DFT results

GW (G0W0 from PBE) gives GeSi₇ (I-42m, no. 121) a theoretical energy gap of 0.97 eV.

LAK predicts that silica (C222₁, no. 20) (uniaxially strained by +2% along [001]) has a theoretical energy gap of 5.97 eV. As measured, unstrained SiO2 (phase not stated) has a band gap of 9.0 eV (indirect).

LAK gives SnGe₂ (P-3m1, no. 164) a theoretical energy gap of 0.00 eV.

HSE06 gives WTiO₄ (Pnc2, no. 30) a theoretical energy gap of 0.00 eV.

HSE06 gives Sn₂GeSi₅ (Cmm2, no. 35) a theoretical energy gap of 0.71 eV.

GGA-PBEsol gives Lu₂TiAlO₆ (Fm-3m, no. 225) a theoretical energy gap of 0.00 eV.

WC gives HfVS4 (P-6m2) (on the lattice of MoVS4) a theoretical energy gap of 0.00 eV.

HSE06@PBE predicts that AlB₇As₈ (Fmm2, no. 42) has a theoretical energy gap of 0.94 eV.